Relaxed structures from a DFT study of interstitial Pt in MgZnO2 (Pmc21)

They can include metastable forms and reference structures, such as a clean host or a free molecule. Learned potentials proposed many of the starting structures, and made any amorphous part.

A periodic cell (Mg16O32PtZn16, charge +4), relaxed in r2SCAN with forces of up to 0.20 eV/Å left:
65
Lattice="-6.5291 5.614 5.1527 -6.5291 5.614 -5.1527 -6.5291 -5.614 5.1527" pbc="T T T"
Mg -6.488 4.606 -2.745
O -8.164 3.699 -2.279
O -9.791 6.455 -2.141
O -4.909 3.723 -1.99
Zn -8.157 3.569 -0.328
Mg -9.86 6.551 -0.202
Mg -9.807 0.929 -0.011
Mg -6.523 0.926 -0.012
Mg -13.088 1.026 0.029
Mg -3.243 1.024 0.037
Zn -11.412 3.741 0.009
Zn -4.913 3.738 0.008
Zn -11.197 9.235 0.109
O -13.006 10.27 0.331
O -8.164 1.841 0.498
O -11.425 1.869 0.514
O -4.906 1.868 0.514
O -13.003 4.709 0.583
O -9.59 4.719 0.555
O -6.737 4.719 0.57
O -11.388 7.399 0.617
Pt -8.169 5.498 1.805
Mg -3.312 -1.009 2.412
Zn -14.692 1.858 2.534
Zn -11.443 1.852 2.491
Zn -8.166 1.853 2.461
Zn -4.886 1.854 2.492
Mg -13.084 4.629 2.541
Zn -14.696 7.333 2.569
Zn -11.447 7.445 2.57
Mg -9.831 -0.847 2.668
Mg -6.497 -0.846 2.67
O -13.067 0.84 3.015
O -8.169 3.829 3.052
O -9.621 6.426 3.085
O -4.891 -1.892 3.161
O -9.802 1.036 3.175
O -6.528 1.039 3.174
O -14.695 3.707 3.197
O -16.363 6.479 3.181
O -13.029 6.478 3.18
O -8.164 -1.645 3.26
O -11.626 3.621 3.275
O -4.705 3.624 3.274
Mg -9.983 4.483 3.4
Mg -6.351 4.48 3.39
Mg -13 0.934 4.954
Mg -9.812 0.962 5.139
Mg -6.518 0.963 5.139
Zn -14.695 3.905 5.115
Zn -8.164 -1.779 5.236
Zn -11.667 3.616 5.264
Zn -8.167 3.655 5.413
O -9.858 4.654 5.487
O -8.164 -3.686 5.695
O -9.855 -0.906 5.736
O -8.165 1.799 5.733
O -14.695 1.629 5.818
O -11.472 1.781 5.771
O -16.278 4.708 5.862
O -13.112 4.706 5.864
Mg -9.776 -0.983 7.695
Zn -11.417 1.831 7.722
Zn -14.696 2.245 7.825
O -13.245 0.812 8.239

A periodic cell (Mg16O32PtZn16, charge +2), relaxed in r2SCAN with forces of up to 0.16 eV/Å left:
65
Lattice="-6.5291 5.614 5.1527 -6.5291 5.614 -5.1527 -6.5291 -5.614 5.1527" pbc="T T T"
Mg -6.445 4.719 -2.533
O -8.172 3.8 -2.244
O -4.865 3.745 -2.003
O -9.776 6.571 -1.992
Mg -10.044 0.981 -0.462
Mg -6.502 0.939 -0.16
O -8.215 1.915 -0.184
Zn -8.208 3.881 -0.161
Zn -11.69 9.21 -0.124
Mg -3.299 0.931 0.004
Zn -11.485 3.711 -0.032
Zn -4.932 3.716 -0.03
Mg -9.758 6.639 -0.045
O -6.559 4.742 0.419
O -11.523 1.817 0.466
O -9.848 4.74 0.469
Mg -12.854 6.401 0.455
O -4.954 1.849 0.576
O -13.041 10.313 0.62
O -13.086 4.524 0.736
O -11.299 7.558 0.68
O -9.479 -0.377 0.868
Pt -8.836 1.465 1.675
Mg -6.594 4.58 2.372
Zn -11.415 1.861 2.491
O -8.215 3.362 2.55
Mg -9.815 4.579 2.454
Mg -6.543 -0.891 2.601
Mg -3.386 -0.907 2.643
Zn -4.907 1.798 2.551
Zn -14.689 1.887 2.563
Zn -11.273 7.492 2.648
Mg -13.082 4.516 2.675
Zn -14.662 7.43 2.736
Mg -9.748 -0.936 2.784
O -16.41 6.473 2.769
O -12.965 6.47 2.973
O -13.039 0.971 3.121
O -4.976 3.73 3.124
O -8.119 -1.907 3.165
O -4.954 -1.916 3.152
O -11.392 3.701 3.154
O -9.738 6.411 3.189
O -14.771 3.754 3.282
O -9.755 0.949 3.438
O -6.266 0.816 3.577
Zn -7.758 1.986 3.802
Mg -6.63 -4.69 5.096
Zn -8.143 -1.936 5.137
Mg -13.09 1.037 5.072
Zn -11.438 3.748 5.127
Zn -14.686 3.851 5.27
Mg -9.839 0.922 5.472
O -8.215 -3.794 5.746
O -9.806 -1.02 5.682
O -14.695 1.945 5.737
O -11.49 1.895 5.702
O -8.061 1.851 5.727
O -9.866 4.706 5.807
O -13.012 4.768 5.759
Zn -8.214 3.81 5.856
Mg -9.827 -1.095 7.624
Zn -11.64 1.888 7.633
Zn -14.707 1.843 7.71
O -13.132 0.777 8.282

A periodic cell (Mg16O32PtZn16), relaxed in r2SCAN with forces of up to 0.36 eV/Å left:
65
Lattice="-6.5291 5.614 5.1527 -6.5291 5.614 -5.1527 -6.5291 -5.614 5.1527" pbc="T T T"
Mg -6.371 4.769 -2.81
Mg -9.792 4.64 -2.555
O -8.011 3.814 -2.291
O -4.907 3.762 -1.997
O -9.802 6.516 -1.969
Zn -7.478 4.086 -0.51
Mg -9.95 0.788 -0.054
Zn -11.467 9.304 -0.093
Mg -6.534 0.868 -0.006
Zn -11.592 3.68 -0.041
Zn -4.767 3.711 -0.02
Mg -13.076 6.529 0.043
Mg -9.847 6.631 -0.006
Mg -3.308 0.963 0.055
O -13.045 10.327 0.444
O -11.583 1.748 0.593
O -4.957 1.857 0.592
O -13.14 4.663 0.625
O -6.244 4.868 0.626
O -11.484 7.495 0.599
O -8.232 1.365 0.704
Pt -9.197 3.152 0.661
O -10.185 4.922 0.78
Mg -9.783 -0.957 2.564
Mg -6.552 -0.954 2.567
Zn -4.93 1.826 2.585
Zn -14.687 1.855 2.593
Zn -11.399 1.892 2.563
Mg -13.067 4.64 2.584
Mg -6.545 4.654 2.57
Zn -14.719 7.447 2.599
Zn -11.443 7.482 2.571
Zn -8.178 1.861 2.701
Mg -9.826 4.702 2.72
O -8.169 -1.876 3.147
O -4.92 -1.863 3.146
O -4.901 3.72 3.097
O -16.352 6.48 3.143
O -13.056 0.912 3.195
O -9.835 0.885 3.231
O -6.535 0.894 3.23
O -14.698 3.734 3.181
O -11.459 3.739 3.221
O -13.071 6.523 3.185
O -8.147 3.782 3.28
O -9.818 6.586 3.253
Mg -6.653 -4.669 5.054
Zn -8.175 -1.911 5.125
Mg -9.801 0.929 5.188
Mg -12.993 1.094 5.155
Zn -14.706 3.748 5.162
Zn -8.185 3.716 5.243
Zn -11.41 3.755 5.189
O -14.703 1.844 5.716
O -8.212 -3.765 5.764
O -9.742 -0.939 5.753
O -8.174 1.828 5.764
O -11.367 1.907 5.769
O -16.395 4.574 5.755
O -13.058 4.635 5.766
O -9.809 4.717 5.781
Mg -9.789 -1.001 7.698
Zn -14.74 1.865 7.694
Zn -11.436 1.864 7.731
O -13.095 0.936 8.266

A periodic cell (Mg16O32PtZn16, charge +1, atomic moments summing to 1 μB), relaxed in r2SCAN with forces of up to 0.34 eV/Å left:
65
Lattice="-6.5291 5.614 5.1527 -6.5291 5.614 -5.1527 -6.5291 -5.614 5.1527" pbc="T T T"
Mg -6.512 4.663 -2.56
O -8.183 3.76 -2.082
O -4.936 3.693 -1.981
O -9.749 6.534 -1.952
Mg -9.993 0.831 -0.358
Mg -6.521 0.921 -0.131
Zn -8.168 3.826 -0.085
Mg -3.31 0.954 -0.016
Zn -11.433 3.717 -0.02
Zn -4.912 3.734 -0.012
Mg -9.771 6.565 0.008
Zn -11.497 9.287 -0.043
O -8.239 1.849 0.127
Mg -12.935 6.426 0.283
O -11.477 1.819 0.482
O -4.958 1.841 0.569
O -9.795 4.673 0.592
O -6.548 4.709 0.553
O -11.361 7.471 0.647
O -13.015 10.331 0.647
O -13.08 4.551 0.661
Pt -8.97 1.407 1.885
Mg -9.858 -1.084 2.493
Zn -4.815 1.833 2.54
Zn -14.691 1.853 2.544
Zn -11.521 1.88 2.488
Mg -6.483 4.766 2.512
Mg -6.564 -0.906 2.578
Mg -3.318 -0.929 2.611
Mg -13.068 4.555 2.605
Mg -9.761 4.617 2.577
Zn -14.672 7.494 2.557
Zn -11.378 7.45 2.606
O -16.353 6.492 2.86
O -13.06 6.475 3.034
O -8.187 -1.87 3.116
O -13.068 0.92 3.149
O -4.945 3.722 3.118
O -4.932 -1.846 3.159
O -14.707 3.71 3.18
O -11.402 3.716 3.157
O -9.783 6.496 3.181
O -9.979 0.752 3.384
O -6.257 0.839 3.448
O -8.066 4.027 3.362
Zn -7.493 2.249 3.533
Mg -6.594 -4.678 5.117
Zn -8.174 -1.919 5.094
Mg -13.058 0.978 5.105
Zn -11.46 3.748 5.14
Zn -14.713 3.724 5.161
Mg -9.8 0.918 5.358
Zn -8.208 3.941 5.38
O -8.082 1.899 5.606
O -16.396 4.65 5.63
O -8.208 -3.788 5.721
O -9.794 -1.004 5.734
O -14.676 1.849 5.742
O -11.452 1.882 5.702
O -13.092 4.722 5.737
O -9.895 4.733 5.811
Mg -9.796 -1.073 7.67
Zn -14.697 1.852 7.719
Zn -11.5 1.95 7.654
O -13.038 0.968 8.316

A periodic cell (Mg16O32PtZn16, charge +3, atomic moments summing to 1 μB), relaxed in r2SCAN:
65
Lattice="-6.5291 5.614 5.1527 -6.5291 5.614 -5.1527 -6.5291 -5.614 5.1527" pbc="T T T"
Mg -6.495 4.615 -2.731
O -8.165 3.695 -2.268
O -9.79 6.469 -2.13
O -4.914 3.71 -2
Zn -8.166 3.582 -0.311
Mg -9.815 6.601 -0.187
Mg -9.804 0.936 -0.001
Mg -6.528 0.934 -0.002
Mg -13.084 1.031 0.023
Mg -3.245 1.03 0.023
Zn -11.374 3.763 0.01
Zn -4.953 3.757 0.007
Mg -13.036 6.562 -0.014
Zn -11.203 9.249 0.113
O -13 10.276 0.362
O -11.422 1.884 0.521
O -8.165 1.854 0.529
O -4.909 1.88 0.521
O -9.601 4.74 0.519
O -6.727 4.737 0.521
O -12.995 4.696 0.576
O -11.386 7.404 0.616
Pt -8.165 5.48 1.806
Mg -3.307 -0.997 2.422
Zn -8.168 1.821 2.506
Zn -14.696 1.875 2.532
Zn -11.442 1.851 2.5
Zn -4.89 1.853 2.5
Mg -13.067 4.638 2.535
Zn -14.694 7.331 2.58
Zn -11.424 7.426 2.574
Mg -9.831 -0.88 2.654
Mg -6.5 -0.877 2.655
O -13.072 0.854 3.022
O -14.696 3.746 3.132
O -9.634 6.42 3.096
O -4.887 -1.901 3.154
O -9.821 0.99 3.178
O -6.512 0.992 3.177
O -16.366 6.485 3.19
O -13.023 6.484 3.19
O -8.165 -1.691 3.25
O -11.599 3.633 3.269
O -8.166 3.648 3.29
O -4.732 3.634 3.269
Mg -9.933 4.463 3.416
Mg -6.4 4.463 3.411
Mg -13.045 0.985 4.965
Mg -9.825 0.948 5.139
Zn -14.695 3.849 5.085
Zn -8.164 -1.792 5.228
Zn -11.659 3.635 5.266
Zn -8.165 3.611 5.397
O -9.861 4.662 5.516
O -8.165 -3.695 5.699
O -9.864 -0.92 5.727
O -14.693 1.906 5.659
O -11.475 1.79 5.769
O -8.166 1.75 5.759
O -16.275 4.72 5.847
O -13.116 4.72 5.848
Mg -9.794 -0.975 7.686
Zn -11.433 1.816 7.726
Zn -14.689 2.238 7.679
O -13.225 0.808 8.25

A periodic cell (Mg16O32PtZn16, charge +3, atomic moments summing to 0.9 μB), relaxed in r2SCAN with forces of up to 0.61 eV/Å left:
65
Lattice="-6.5291 5.614 5.1527 -6.5291 5.614 -5.1527 -6.5291 -5.614 5.1527" pbc="T T T"
Mg -6.543 4.668 -2.655
O -8.174 3.728 -2.119
O -4.929 3.829 -2.014
O -9.791 6.534 -2.016
Mg -9.791 0.822 -0.352
Zn -11.493 3.842 -0.179
Zn -8.089 3.841 -0.18
Mg -9.791 6.656 -0.063
Mg -12.996 1.001 -0.003
Mg -6.586 1.001 -0.003
Zn -4.919 3.742 -0.043
Zn -11.416 9.35 0.006
Mg -3.262 1.077 0.086
Mg -12.923 6.51 0.123
O -11.232 1.925 0.456
O -8.35 1.924 0.458
O -13.06 10.339 0.524
O -4.969 1.879 0.598
O -13.031 4.651 0.639
O -9.79 4.746 0.575
O -6.552 4.651 0.639
O -11.377 7.501 0.651
Pt -9.792 2.676 1.708
Mg -9.792 -0.967 2.533
Mg -6.511 -0.945 2.498
Mg -3.263 -0.926 2.509
Zn -14.617 7.475 2.49
Zn -14.69 1.876 2.559
Zn -4.89 1.876 2.558
Mg -13.027 4.602 2.589
Mg -6.556 4.602 2.589
Mg -9.791 5.018 2.619
Zn -11.445 7.571 2.624
O -16.321 6.484 2.816
O -4.88 -1.885 3.034
O -11.237 3.657 3.011
O -8.346 3.656 3.012
O -8.126 -1.783 3.139
O -14.654 3.728 3.187
O -4.929 3.728 3.187
O -13.054 6.511 3.157
O -13.191 0.835 3.284
O -6.392 0.836 3.283
Zn -11.538 1.676 3.339
Zn -8.045 1.675 3.338
O -9.79 6.752 3.293
O -9.792 0.821 3.394
Zn -8.135 -1.872 5.11
Zn -14.695 3.736 5.159
Zn -11.407 3.818 5.213
Zn -8.175 3.819 5.214
Mg -13.189 0.896 5.276
Mg -9.791 0.853 5.488
O -11.485 1.874 5.571
O -8.097 1.875 5.572
O -9.791 -1.054 5.749
O -16.32 4.727 5.703
O -13.05 4.725 5.677
O -9.792 4.755 5.678
O -8.084 -3.736 5.751
O -14.735 1.888 5.804
Zn -11.496 1.862 7.642
Mg -9.792 -1.115 7.683
Zn -14.667 1.96 7.776
O -13.059 0.898 8.308

A periodic cell (Mg16O32PtZn16, charge +2), relaxed in r2SCAN with forces of up to 0.19 eV/Å left:
65
Lattice="-6.5291 5.614 5.1527 -6.5291 5.614 -5.1527 -6.5291 -5.614 5.1527" pbc="T T T"
Mg -6.513 4.654 -2.7
O -8.182 3.684 -2.275
O -4.974 3.746 -1.962
O -9.85 6.483 -2.045
Zn -8.228 3.228 -0.466
Mg -10.012 6.645 -0.113
Mg -9.847 0.796 -0.023
Mg -6.506 0.815 -0.025
Zn -11.432 3.732 0.014
Zn -4.922 3.732 0.019
Zn -11.397 9.325 0.045
Mg -13.067 1.057 0.077
Mg -3.278 1.06 0.064
O -13.075 10.333 0.433
O -8.181 1.66 0.51
O -11.363 1.857 0.574
O -4.978 1.857 0.577
O -13.097 4.658 0.555
O -11.552 7.508 0.625
O -10.181 4.969 0.922
O -6.135 4.995 0.942
Pt -8.158 5.089 1.077
Mg -3.31 -0.951 2.433
Zn -14.701 7.282 2.444
Zn -11.374 1.846 2.537
Zn -8.168 1.786 2.498
Zn -4.965 1.852 2.542
Mg -13.089 4.583 2.517
Mg -9.814 -1.016 2.641
Mg -6.529 -1.01 2.635
Zn -14.705 1.822 2.639
Zn -11.468 7.462 2.6
O -8.161 3.77 2.726
Mg -9.982 4.717 2.907
Mg -6.347 4.722 2.922
O -8.169 -1.925 3.131
O -13.023 0.871 3.103
O -4.84 -1.865 3.186
O -9.78 0.884 3.153
O -6.558 0.886 3.153
O -14.698 3.701 3.21
O -11.537 3.66 3.231
O -4.794 3.663 3.242
O -16.323 6.453 3.16
O -13.083 6.451 3.159
O -9.825 6.627 3.277
Mg -12.85 1.038 5.035
Zn -8.174 -1.912 5.115
Mg -9.784 0.907 5.112
Mg -6.553 0.906 5.112
Zn -14.696 3.758 5.148
Zn -11.474 3.718 5.185
Zn -8.17 3.715 5.32
O -14.695 1.545 5.607
O -8.168 1.843 5.637
O -9.794 4.723 5.572
O -9.779 -0.955 5.707
O -8.174 -3.735 5.82
O -11.311 1.905 5.773
O -16.313 4.587 5.827
O -13.083 4.598 5.821
Mg -9.777 -1.03 7.669
Zn -11.41 1.851 7.746
Zn -14.699 1.819 7.767
O -13.045 1.016 8.443

A periodic cell (Mg16O32PtZn16, charge +1, atomic moments summing to 0.9 μB), relaxed in r2SCAN with forces of up to 0.33 eV/Å left:
65
Lattice="-6.5291 5.614 5.1527 -6.5291 5.614 -5.1527 -6.5291 -5.614 5.1527" pbc="T T T"
Mg -6.368 4.763 -2.855
O -8.024 3.803 -2.325
O -4.934 3.765 -1.977
O -9.807 6.496 -1.964
Zn -7.406 4.118 -0.602
Zn -11.441 9.287 -0.087
Mg -9.978 0.772 -0.037
Mg -6.525 0.877 -0.006
Mg -3.303 0.986 0.047
Zn -11.63 3.66 -0.037
Zn -4.763 3.716 0.009
Mg -13.07 6.532 0.032
Mg -9.835 6.629 -0.007
O -13.036 10.325 0.402
O -11.576 1.766 0.598
O -4.956 1.859 0.594
Pt -9.155 3.202 0.642
O -13.123 4.673 0.63
O -6.276 4.844 0.648
O -11.472 7.475 0.605
O -8.236 1.502 0.684
O -10.118 4.863 0.785
Mg -3.268 -0.968 2.543
Mg -9.791 -0.98 2.591
Mg -6.545 -0.968 2.578
Zn -14.695 1.849 2.604
Zn -4.92 1.829 2.583
Zn -11.44 1.871 2.583
Mg -13.082 4.639 2.593
Mg -6.533 4.655 2.601
Zn -14.719 7.43 2.557
Zn -11.458 7.49 2.58
Zn -8.184 1.83 2.766
Mg -9.848 4.704 2.812
O -4.889 3.717 3.107
O -8.165 -1.876 3.167
O -4.898 -1.864 3.165
O -13.073 0.878 3.207
O -9.846 0.884 3.21
O -6.538 0.891 3.214
O -14.703 3.727 3.187
O -11.475 3.725 3.214
O -8.16 3.757 3.238
O -16.341 6.49 3.171
O -13.083 6.524 3.191
O -9.822 6.595 3.24
Mg -6.651 -4.656 5.048
Zn -8.174 -1.904 5.144
Mg -9.81 0.933 5.174
Mg -13.001 1.08 5.174
Zn -14.71 3.74 5.163
Zn -8.176 3.719 5.221
Zn -11.439 3.752 5.19
O -14.705 1.841 5.721
O -8.175 1.829 5.728
O -9.812 4.72 5.723
O -8.204 -3.761 5.774
O -9.741 -0.924 5.76
O -11.373 1.907 5.769
O -16.384 4.582 5.781
O -13.074 4.654 5.775
Mg -9.786 -0.994 7.707
Zn -14.732 1.874 7.696
Zn -11.429 1.861 7.731
O -13.089 0.942 8.263

A periodic cell (Mg16O32PtZn16, charge +1, atomic moments summing to 1 μB), relaxed in r2SCAN with forces of up to 0.27 eV/Å left:
65
Lattice="-6.5291 5.614 5.1527 -6.5291 5.614 -5.1527 -6.5291 -5.614 5.1527" pbc="T T T"
Mg -6.547 4.714 -2.625
O -8.171 3.81 -2.028
O -4.915 3.895 -1.967
O -9.821 6.553 -1.99
Mg -9.874 0.904 -0.066
Mg -3.223 0.95 0.023
Zn -11.507 3.748 -0.004
Zn -8.19 3.868 -0.038
Zn -4.886 3.858 0.001
Mg -9.824 6.604 -0.022
Zn -11.472 9.307 -0.013
Mg -6.53 0.965 0.162
O -8.26 1.921 0.395
O -4.837 1.947 0.445
O -11.445 1.852 0.541
O -9.864 4.728 0.541
O -6.548 4.717 0.597
O -13.074 10.318 0.558
O -11.328 7.525 0.812
O -13.044 4.521 0.95
Mg -12.886 6.42 1.116
Mg -6.519 -1.164 2.319
O -6.365 0.774 2.286
Zn -8.635 2.153 2.279
Zn -4.76 1.979 2.436
Zn -14.712 1.867 2.528
Zn -11.543 1.883 2.508
Mg -9.89 4.775 2.504
Mg -9.783 -0.91 2.57
Mg -3.313 -0.936 2.601
Mg -6.557 4.679 2.557
Zn -14.734 7.544 2.846
Zn -11.281 7.65 2.824
Mg -13.098 4.503 3.003
O -8.146 -1.849 3.138
O -9.91 0.963 3.121
O -4.907 3.787 3.136
O -8.269 3.897 3.083
O -16.321 6.518 3.128
O -13.038 6.545 3.129
O -4.927 -1.892 3.151
O -13.113 0.943 3.181
O -14.826 3.689 3.203
O -11.349 3.708 3.185
O -9.766 6.553 3.236
Pt -7.028 1.364 3.98
Mg -6.541 -4.65 5.114
Mg -13.057 0.974 5.146
Mg -9.774 0.961 5.094
Zn -11.323 3.679 5.139
Zn -8.172 3.829 5.082
Zn -8.082 -1.823 5.153
Zn -14.847 3.661 5.162
O -13.085 4.572 5.445
O -8.145 -3.734 5.714
O -9.742 -0.883 5.71
O -11.393 1.828 5.743
O -8.037 1.845 5.694
O -14.7 1.819 5.766
O -16.377 4.694 5.762
O -9.786 4.693 5.789
Mg -9.802 -0.946 7.666
Zn -11.431 1.845 7.718
Zn -14.689 1.86 7.741
O -13.053 0.924 8.311

A periodic cell (Mg16O32PtZn16), relaxed in r2SCAN with forces of up to 0.25 eV/Å left:
65
Lattice="-6.5291 5.614 5.1527 -6.5291 5.614 -5.1527 -6.5291 -5.614 5.1527" pbc="T T T"
Mg -6.493 4.507 -2.683
O -9.84 6.356 -2.073
O -8.145 3.707 -2.015
O -4.94 3.65 -1.945
Mg -9.767 6.543 -0.074
Mg -12.991 0.885 -0.036
Mg -3.296 0.88 -0.039
Mg -9.813 0.969 0.003
Mg -6.473 0.967 0.003
Zn -11.306 3.716 0.011
Zn -4.966 3.71 0.014
Zn -8.143 3.753 -0.031
Mg -13.03 6.709 0.011
Zn -11.243 9.372 -0.028
O -12.961 4.77 0.345
O -8.143 1.845 0.532
O -13.009 10.234 0.515
O -11.436 1.872 0.588
O -4.848 1.868 0.589
O -9.743 4.699 0.617
O -6.535 4.691 0.616
O -11.351 7.494 0.57
O -9.95 -0.736 0.946
O -6.34 -0.735 0.948
Zn -14.679 1.474 2.341
O -14.666 3.863 2.372
Mg -12.959 4.71 2.381
Mg -3.266 -1.103 2.468
Zn -8.142 1.881 2.521
Zn -11.371 7.447 2.543
Zn -11.439 1.869 2.567
Zn -4.843 1.881 2.566
Mg -9.766 4.639 2.58
Mg -6.518 4.641 2.58
Zn -14.674 7.417 2.639
Mg -9.91 -0.861 2.965
Mg -6.379 -0.857 2.963
O -8.144 -1.806 3.094
O -12.981 0.74 3.077
O -8.142 3.748 3.132
O -11.433 3.768 3.123
O -4.847 3.776 3.127
O -4.818 -1.96 3.206
O -9.773 1.062 3.235
O -6.507 1.068 3.23
O -16.34 6.494 3.175
O -13.009 6.492 3.174
O -9.782 6.499 3.169
Pt -14.665 3.021 4.192
Mg -13.041 0.92 5.078
Zn -8.146 3.738 5.1
Zn -11.585 3.755 5.12
Mg -9.78 1.092 5.169
Zn -8.133 -1.888 5.322
O -9.841 -0.849 5.5
O -8.145 -3.857 5.582
O -11.46 1.876 5.722
O -9.813 4.617 5.666
O -14.665 1.747 5.845
O -8.14 1.888 5.811
Zn -14.675 4.246 6.189
Mg -9.845 -0.905 7.537
Zn -11.452 1.837 7.695
Zn -14.676 1.841 7.83
O -13.037 0.887 8.324

A periodic cell (Mg16O32PtZn16), relaxed in r2SCAN with forces of up to 0.35 eV/Å left:
65
Lattice="-6.5291 5.614 5.1527 -6.5291 5.614 -5.1527 -6.5291 -5.614 5.1527" pbc="T T T"
Mg -6.487 4.668 -2.58
O -4.911 3.603 -2.148
O -9.778 6.544 -2.012
O -8.144 3.871 -1.941
Zn -4.84 3.793 -0.09
Mg -9.784 6.546 -0.05
Mg -6.452 0.952 0.023
Mg -3.253 0.972 -0.033
Zn -11.425 3.836 0.034
Zn -8.139 3.838 0.03
Zn -11.563 9.253 -0.044
Mg -9.78 0.965 0.12
O -11.482 1.917 0.447
O -8.078 1.921 0.444
O -4.848 1.92 0.548
O -11.449 7.388 0.532
O -13.096 4.705 0.577
O -9.782 4.71 0.65
O -6.469 4.709 0.577
O -13.057 10.327 0.615
Mg -9.784 -1.293 2.17
O -9.771 0.796 2.295
Mg -3.251 -0.928 2.548
Zn -14.677 1.851 2.536
Zn -11.44 1.86 2.478
Zn -8.1 1.864 2.47
Zn -4.878 1.851 2.534
Mg -13.042 4.61 2.534
Mg -6.518 4.614 2.535
Zn -11.424 7.334 2.508
Mg -6.544 -0.948 2.571
Mg -9.779 4.602 2.604
Zn -14.482 7.596 2.884
O -8.124 -2.01 3.002
Mg -16.31 4.614 2.963
O -13.022 0.931 3.147
O -6.528 0.927 3.149
O -4.887 -1.741 3.215
O -14.611 3.693 3.155
O -11.412 3.69 3.164
O -8.145 3.691 3.163
O -4.95 3.693 3.156
O -12.995 6.426 3.234
O -9.783 6.465 3.163
O -16.314 6.636 3.173
Pt -9.772 0.102 4.215
Zn -8.195 -1.825 5.061
Mg -12.924 0.961 5.134
Mg -6.646 0.957 5.134
Zn -14.534 3.642 5.108
Mg -6.581 -4.664 5.178
Zn -11.414 3.743 5.157
Zn -8.154 3.745 5.157
O -16.313 4.56 5.359
O -8.185 -3.696 5.702
O -14.65 1.777 5.683
O -9.784 4.715 5.729
O -13.038 4.715 5.766
O -11.529 2.008 6.029
O -8.04 2.008 6.028
O -9.778 -0.837 6.08
Mg -9.786 1.207 6.313
Zn -14.675 1.723 7.659
Zn -11.616 1.986 8.042
O -13.103 0.815 8.388

A periodic cell (Mg16O32PtZn16, charge +1, atomic moments summing to 0.9 μB), relaxed in r2SCAN with forces of up to 0.50 eV/Å left:
65
Lattice="-6.5291 5.614 5.1527 -6.5291 5.614 -5.1527 -6.5291 -5.614 5.1527" pbc="T T T"
Zn -8.144 6.968 -2.827
Mg -6.492 4.5 -2.673
O -9.831 6.355 -2.054
O -8.143 3.711 -2.003
O -4.933 3.653 -1.943
Mg -3.28 0.901 -0.057
Mg -9.835 6.483 -0.061
Mg -9.831 0.995 -0.004
Mg -6.453 0.996 -0.003
Zn -11.326 3.702 0.009
Zn -8.14 3.734 -0.021
Zn -4.953 3.709 0.014
Mg -13.045 6.699 0.005
Zn -11.288 9.371 -0.025
O -12.989 4.754 0.372
O -8.142 1.824 0.538
O -13.018 10.26 0.526
O -11.457 1.868 0.595
O -4.827 1.872 0.594
O -9.754 4.665 0.629
O -6.529 4.668 0.631
O -11.369 7.493 0.572
O -9.951 -0.741 0.906
O -6.332 -0.741 0.906
Mg -12.92 4.732 2.377
Mg -3.264 -1.113 2.477
Zn -8.142 1.879 2.527
Zn -11.373 7.451 2.544
Zn -11.436 1.869 2.568
Zn -4.846 1.88 2.567
O -14.67 3.945 2.57
Mg -9.761 4.626 2.592
Mg -6.526 4.63 2.594
Zn -14.672 7.422 2.642
Mg -9.919 -0.864 2.926
Mg -6.367 -0.861 2.925
O -8.142 -1.81 3.053
O -12.987 0.741 3.102
O -8.143 3.736 3.149
O -11.435 3.761 3.14
O -4.85 3.769 3.139
O -9.763 6.508 3.143
O -4.824 -1.958 3.207
O -9.777 1.046 3.225
O -6.504 1.05 3.224
O -16.343 6.502 3.174
O -13.003 6.501 3.176
Pt -14.682 2.989 4.205
Mg -6.477 -4.713 5.095
Mg -12.98 0.873 5.095
Zn -8.139 3.732 5.114
Zn -11.521 3.757 5.13
Zn -8.139 -1.868 5.246
Mg -9.767 1.087 5.158
O -9.818 -0.858 5.524
O -8.142 -3.804 5.613
O -14.676 1.726 5.748
O -11.444 1.879 5.725
O -9.792 4.646 5.676
O -8.141 1.889 5.817
Zn -14.671 4.388 6.169
Mg -9.893 -0.881 7.526
Zn -11.448 1.84 7.697
Zn -14.677 1.852 7.797
O -13.057 0.898 8.296

A periodic cell (Mg16O32PtZn16, charge +3, atomic moments summing to 1 μB), relaxed in r2SCAN with forces of up to 0.11 eV/Å left:
65
Lattice="-6.5291 5.614 5.1527 -6.5291 5.614 -5.1527 -6.5291 -5.614 5.1527" pbc="T T T"
Mg -9.753 4.664 -2.6
Mg -6.537 4.666 -2.616
O -4.905 3.736 -2.073
O -8.137 3.732 -2.006
O -9.741 6.521 -1.936
Zn -8.133 3.728 -0.054
Zn -4.877 3.771 -0.093
Mg -3.212 0.95 0.023
Mg -10.083 1.114 0.031
Zn -11.386 3.777 -0.039
Mg -9.795 6.495 0.023
Zn -11.406 9.345 -0.031
O -13.059 4.77 0.334
Mg -6.286 1.015 0.426
O -8.182 1.628 0.441
O -4.713 1.977 0.642
O -9.752 4.612 0.614
O -6.515 4.598 0.599
O -11.418 7.466 0.6
O -13.009 10.31 0.575
O -11.602 1.972 0.662
Mg -12.965 4.629 2.304
Zn -14.718 7.561 2.451
Mg -9.818 -0.917 2.587
Zn -14.686 1.906 2.621
Zn -11.512 1.89 2.638
Zn -8.197 1.871 2.557
Zn -4.739 1.943 2.628
Mg -9.793 4.614 2.583
Mg -6.52 4.625 2.573
Zn -11.398 7.486 2.57
Mg -6.444 -0.933 2.803
O -8.158 -1.91 2.977
O -6.481 1.013 3.003
O -14.687 3.922 2.995
O -9.82 0.955 3.083
O -8.153 3.718 3.124
O -4.815 -1.903 3.154
O -13.102 0.904 3.191
O -11.454 3.773 3.152
O -4.86 3.795 3.169
O -16.359 6.545 3.158
O -9.864 6.479 3.212
O -13.18 6.4 3.269
Pt -14.668 5.463 4.365
Mg -6.519 1.063 5.013
Zn -8.181 -1.872 5.069
Mg -13.047 0.858 5.145
Mg -9.795 1.019 5.058
Zn -11.362 3.736 5.117
Zn -8.128 3.784 5.116
Mg -6.585 -4.654 5.178
O -9.778 -0.86 5.573
O -11.445 1.848 5.7
O -8.151 1.883 5.668
O -16.208 4.746 5.658
O -9.757 4.695 5.741
O -8.163 -3.687 5.769
O -14.68 1.677 5.829
Zn -14.497 3.511 5.929
O -12.924 4.68 5.922
Mg -9.888 -0.923 7.511
Zn -11.512 1.892 7.655
Zn -14.717 1.685 7.847
O -13.036 0.88 8.363
